Simulation summary

* OH-terminated α-cristobalite SiO2(101) bearing 4.9 single Si–OH groups per square nanometer, adsorbed product of the step B-O-H* + Hf(NMe2)4 → B-O-Hf(NMe2)3* + HNMe2 (earlier: BCl3 binds at O-H and loses Cl as HCl, then H2O replaces the grafted group's Cl with OH, releasing HCl (twice)), surface concentration Γ = 0.61 nm⁻²: r2SCAN on r2SCAN+rVV10 geometries (remark: the product may have lower forms) adsorbate-induced VL shift vs. the surface before adsorption -0.34 eV